Computed values

[r2SCAN meta-GGA] CuK2Cl4 [P4/mmm, #123] (remark: not the ground state): total magnetic moment per atom = 0.14 μ_B/atom
[HSE06 hybrid DFT] AlFeLa2O6 [R-3, #148], +1.5% (0001) biaxial strain (remark: not the ground state): total magnetic moment per atom = 0.50 μ_B/atom
[DFT (PBEsol)] RuHfSr2O6 [I4/m, #87], +2% (100) biaxial strain: total magnetic moment per atom = 0.20 μ_B/atom
[DFT-LDA] CoNiMn2 [Pmm2, #25]: total magnetic moment per atom = 0.03 μ_B/atom
[r2SCAN meta-GGA] PbSrRu2O6 [Imm2], on the lattice of BaSrRu2O6: total magnetic moment per atom = 0.40 μ_B/atom
[DFT (PBEsol)] TaVO4 [I41md, #109], +2% (001) biaxial strain: total magnetic moment per atom = 0.33 μ_B/atom
[DFT (PBEsol)] Ag3CuCo2Sn2 [Amm2]: total magnetic moment per atom = 0.31 μ_B/atom
[r2SCAN meta-GGA] Mn2Ga2Ca4O11 [P4/mmm, #123] (remark: not the ground state): total magnetic moment per atom = 0.32 μ_B/atom